Task: estimate the PBEsol on HSE06 geometries result for Tc on Hf's site in monoclinic HfO2 in P21/c (charge -2, spin 1/2, about C1 symmetry, nucleus: Hf with 7 O at 2.03 to 2.27 Å, 3.13 Å from the atom with the most spin) (remark: hardly checked against measurements for such a metal; the isotropic part lacks core polarization).
Answer: ¹⁷⁷Hf isotropic hyperfine parameter a_iso 14.7 MHz and dipolar ¹⁷⁷Hf hyperfine coupling constant T (A∥ = a_iso + 2T) -0.20 MHz